First-principles data

detailed balance with unit sticking on optB88-vdW//rev-vdW-DF2 gives MoOCl3 on Si-terminated tetragonal MoSi2(112) (remark: the same calculation in rev-vdW-DF2 missed its lab check on binding energies; some starts fell apart, so it may be short-lived) a common logarithm of the desorption rate coefficient k_des in s⁻¹ at 200 °C of -12.7, a common logarithm of the desorption rate coefficient k_des in s⁻¹ at 300 °C of -7.1 and a common logarithm of the desorption rate coefficient k_des in s⁻¹ at 400 °C of -3.3.

detailed balance with unit sticking on rev-vdW-DF2 gives CH4 on the (0001) surface of ruthenium (remark: this method missed its lab check on binding energies) a common logarithm of the desorption rate coefficient k_des in s⁻¹ at 200 °C of 11.4, a common logarithm of the desorption rate coefficient k_des in s⁻¹ at 300 °C of 11.4 and a common logarithm of the desorption rate coefficient k_des in s⁻¹ at 400 °C of 11.4.

detailed balance with unit sticking on r2SCAN+rVV10//rev-vdW-DF2 gives CH3I on the (111) surface of molybdenum (remark: the same calculation in rev-vdW-DF2 missed its lab check on binding energies) a common logarithm of the desorption rate coefficient k_des in s⁻¹ at 200 °C of 1.3, a common logarithm of the desorption rate coefficient k_des in s⁻¹ at 300 °C of 3.6 and a common logarithm of the desorption rate coefficient k_des in s⁻¹ at 400 °C of 5.2.

detailed balance with unit sticking on rev-vdW-DF2 gives Al(CH3CH(CH2)CH3)2(N(CH3)2) adsorbed on Al-terminated Al3Ta(110) (remark: this method missed its lab check on binding energies) a common logarithm of the desorption rate coefficient k_des in s⁻¹ at 200 °C of -1.8, a common logarithm of the desorption rate coefficient k_des in s⁻¹ at 300 °C of 2.0 and a common logarithm of the desorption rate coefficient k_des in s⁻¹ at 400 °C of 4.6.